Computed values

Q: What does r²SCAN+rVV10 give for a C_3≡Si• defect near the interface of SiO<sub>2</sub> on the polar faces of 4H-SiC (0.8 Å into the 4H-SiC from interface 1, the Si face, (0001), of 4H-SiC against SiO2, total charge 0, reaction: Si• + H2S → Si-SH + H) (remark: one path at one site in one model; not checked against measurements)?
A: The energy of the reaction-path starting point relative to the neutral dangling bond and H<sub>2</sub>S at infinite separation is 0.24 eV.